intermetallic AuCuInSn3 (#156), As substituting for Sn (AsSn) (site 4 of 6), site fraction 1/18 / r2SCAN / substitutional energy: 0.06 eV
cadmium mercury telluride (CdHg5Te6) (#1), neutral antisite Hg on the Te sublattice (HgTe) (site 6 of 6), pure-element reservoirs, 24-atom supercell / PBEsol / E_form: 1.30 eV